First-principles data

formula & symmetry & system & theory & remark & result \\
\hline
Al2B2N3Sb & Amm2 & at 8 GPa & LDA & - & density of states within about 0.2 eV of the Fermi level 0.173 states/eV per atom \\
PtNi₃ & P2/m, #10 & P = 12 GPa & PBE & - & density of states within about 0.2 eV of the Fermi level 1.376 states/eV per atom; mean Fermi velocity 2.772 10⁵ m/s; spin polarisation near the Fermi level -49.66 %; largest spin moment on one atom 0.661 μB \\
Cu₂CdSnO₄ & P-3m1, #164 & - & r²SCAN & - & density of states within about 0.2 eV of the Fermi level 0.342 states/eV per atom; spin polarisation near the Fermi level -64.66 %; largest spin moment on one atom 0.179 μB \\
TaGe & F-43m, #216 & - & r²SCAN & - & density of states within about 0.2 eV of the Fermi level 0.703 states/eV per atom; mean Fermi velocity 4.225 10⁵ m/s \\
Zr2IrRuNi2Si4 & C222 & - & PBE & - & density of states within about 0.2 eV of the Fermi level 0.522 states/eV per atom \\
Au₂InSn & P4/mmm, #123 & - & WC & doubtful & density of states within about 0.2 eV of the Fermi level 0.338 states/eV per atom \\
vanadium nitride & Fm-3m, #225 & - & LDA & - & density of states within about 0.2 eV of the Fermi level 0.797 states/eV per atom; mean Fermi velocity 4.628 10⁵ m/s \\
PbSi4CGe4 & R3m & at 2 GPa & PBE & - & density of states within about 0.2 eV of the Fermi level 0.234 states/eV per atom \\
ThRu2Pb2 & I4/mmm & - & LDA & - & density of states within about 0.2 eV of the Fermi level 0.556 states/eV per atom \\
PtNiCu₂ & R3m, #160 & - & PBEsol & - & density of states within about 0.2 eV of the Fermi level 0.871 states/eV per atom; mean Fermi velocity 3.554 10⁵ m/s; spin polarisation near the Fermi level -44.05 %; largest spin moment on one atom 0.355 μB \\
MoVS₂Se₂ & P-6m2, #187 & (0001)-plane biaxial strain: +1.5%, cell clamped out of plane & LDA & - & density of states within about 0.2 eV of the Fermi level 0.448 states/eV per atom; spin polarisation near the Fermi level -41.77 %; largest spin moment on one atom 0.606 μB \\
BaIr2B2 & I4/mmm & - & PBEsol & - & density of states within about 0.2 eV of the Fermi level 0.256 states/eV per atom \\
KSn₂SbF₂ & P-6m2, #187 & P = 2 GPa & rev-vdW-DF2 & - & density of states within about 0.2 eV of the Fermi level 0.130 states/eV per atom \\
HfZrN₂ & P-6m2, #187 & - & PBE & - & density of states within about 0.2 eV of the Fermi level 0.269 states/eV per atom \\
A15 Mo₃Al & Pm-3n, #223 & biaxially strained by -2.4% in the (001) plane & PBE & - & density of states within about 0.2 eV of the Fermi level 0.403 states/eV per atom \\
MoRu & P-6m2, #187 & - & LDA & - & density of states within about 0.2 eV of the Fermi level 0.886 states/eV per atom; mean Fermi velocity 5.216 10⁵ m/s \\
Re3Fe3Pt2 & Amm2 & - & PBE & - & density of states within about 0.2 eV of the Fermi level 0.801 states/eV per atom; spin polarisation near the Fermi level 45.23 %; largest spin moment on one atom 1.742 μB \\
TiNbN₂ & P4/mmm, #123 & +2% [100] uniaxial strain, lateral dimensions fixed & PBE & - & density of states within about 0.2 eV of the Fermi level 0.486 states/eV per atom; mean Fermi velocity 7.532 10⁵ m/s; uniaxial stress, positive in tension 8.637 GPa \\
TaPbSe₂ & P-6m2, #187 & - & revPBE & - & density of states within about 0.2 eV of the Fermi level 0.447 states/eV per atom; mean Fermi velocity 5.008 10⁵ m/s \\
IrWO₅ & Amm2, #38 & uniaxial strain ε = -2% along [010] & PBEsol & - & density of states within about 0.2 eV of the Fermi level 0.238 states/eV per atom; energy relative to the unstrained cell 6.758 meV/atom; uniaxial stress, positive in tension -8.504 GPa \\
V₅CN₄ & R-3m, #166 & biaxially strained by -1% in the (11-20) plane & r²SCAN & - & density of states within about 0.2 eV of the Fermi level 0.710 states/eV per atom; energy relative to the unstrained cell 3.505 meV/atom; mean in-plane stress, positive in tension -6.534 GPa \\
CoTi & Pm-3m, #221 & fixed CoAl cell & PBE & - & density of states within about 0.2 eV of the Fermi level 1.123 states/eV per atom; mean Fermi velocity 3.489 10⁵ m/s; spin polarisation near the Fermi level 3.66 % \\
Ta₂Nb₂AsP₃ & C2, #5 & uniaxial strain ε = -1% along [100] & LDA & doubtful & density of states within about 0.2 eV of the Fermi level 0.107 states/eV per atom \\
AuIn₂ & Fm-3m, #225 & - & r²SCAN & - & density of states within about 0.2 eV of the Fermi level 0.327 states/eV per atom; mean Fermi velocity 12.26 10⁵ m/s \\